Computed values

gaseous IF5⁺, doublet, cation of: iodine pentafluoride
functional: ωB97X-D3(BJ)
distance from the I centre to the nearest ligand F atom: 1.780 Å
longest I–F distance from the central atom to a ligand: 1.834 Å
smallest F–I–F bond angle: 90 °
max. bond angle F-I-F: 180 °

gaseous IF7⁺, doublet, in loosely held pieces, cation of: iodine heptafluoride
functional: ωB97X-D3(BJ)
shortest I–F interatomic distance: 1.789 Å